Ag3FS3Te [R3m] by SevenNet-0 (machine-learned potential) (remark: doubtful: it relaxed to a cell whose proportions differ from the given one's by over 8%) -> energy of formation -0.33 eV/atom
CdGeK2O4 [I-4] by r2SCAN+D3(BJ)-ATM -> energy of formation -1.79 eV/atom
Cd2Ga2La2Zn [Cm] by BEEF-vdW (remark: doubtful: it includes the strain energy of another functional's geometry) -> energy of formation -0.42 eV/atom
Ta5Ru6Cu [Immm] by PBEsol -> energy of formation -0.30 eV/atom
Co4Mo4Rh3Ru5 [Fmm2] by HSE06 -> energy of formation 0.13 eV/atom
AlAuS2 [R-3m] by PET-OMat-S+D3(BJ) (machine-learned potential) -> energy of formation -0.82 eV/atom
Ni2AgCuIn8 [P422] by MACE-MPA-0 (machine-learned potential) -> energy of formation -0.06 eV/atom
NaZnAsO4 [I-4] by LDA (remark: doubtful: it includes the strain energy of another functional's geometry) -> energy of formation -1.62 eV/atom
PtRu [R-3m] by HSE06 (remark: doubtful: it includes the strain energy of another functional's geometry) -> energy of formation -0.01 eV/atom
BiFO3S [P21/m] by SevenNet-0 (machine-learned potential) -> energy of formation -1.55 eV/atom
AlPd5Zn2 [I4/mmm] by HSE06 (remark: doubtful: it includes the strain energy of another functional's geometry) -> energy of formation -0.76 eV/atom
Lu2Pt [Pnma] by r2SCAN-L (remark: doubtful: it includes the strain energy of another functional's geometry) -> energy of formation -0.98 eV/atom